Simulation summary

[r2SCAN+rVV10] ordered InI₀.₇₅Br₀.₂₅ in P2/c: mean Bader charge (In) = 0.63 e, mean Bader charge (I) = -0.61 e, mean Bader charge (Br) = -0.69 e
[r2SCAN] ZnBaTeO₅ in C2/c: mean Bader charge (Ba) = 1.64 e, mean Bader charge (Zn) = 1.35 e, mean Bader charge (Te) = 3.46 e, mean Bader charge (O) = -1.29 e
[r2SCAN] SrSiF6 in R-3m: mean Bader charge (Sr) = 1.79 e, mean Bader charge (Si) = 3.42 e, mean Bader charge (F) = -0.87 e
[r2SCAN] Hf₂Mg₃ in R-3m: mean Bader charge (Mg) = 0.37 e, mean Bader charge (Hf) = -0.55 e
[r2SCAN] Cu₅Ni₂La₅ in C2/m: mean Bader charge (La) = 1.27 e, mean Bader charge (Ni) = -0.87 e, mean Bader charge (Cu) = -0.93 e
[r2SCAN+rVV10] C₁₀H₁₀ClN₃O₂S in Cc: mean Bader charge (C) = 0.13 e, mean Bader charge (H) = 0.15 e, mean Bader charge (O) = -1.39 e, mean Bader charge (N) = -1.03 e, mean Bader charge (S) = 3.27 e, mean Bader charge (Cl) = -0.14 e
[r2SCAN] YZrCu in C2/m: mean Bader charge (Y) = 1.40 e, mean Bader charge (Zr) = 0.13 e, mean Bader charge (Cu) = -1.53 e
[r2SCAN] Hf4CoGa in I422: mean Bader charge (Hf) = 0.78 e, mean Bader charge (Co) = -1.50 e, mean Bader charge (Ga) = -1.63 e
[r2SCAN] BiSn₄In₇ in C2/m: mean Bader charge (In) = 0.13 e, mean Bader charge (Sn) = -0.16 e, mean Bader charge (Bi) = -0.29 e
[r2SCAN] RhCe in Cmcm: mean Bader charge (Ce) = 1.26 e, mean Bader charge (Rh) = -1.26 e
[r2SCAN+U] RhNiBi₂O₆ in P2₁/c: mean Bader charge (Bi) = 2.00 e, mean Bader charge (Ni) = 1.34 e, mean Bader charge (Rh) = 1.49 e, mean Bader charge (O) = -1.14 e
[r2SCAN+rVV10] Ga₃In₆Br₁₄ in P3: mean Bader charge (In) = 0.75 e, mean Bader charge (Ga) = 1.26 e, mean Bader charge (Br) = -0.59 e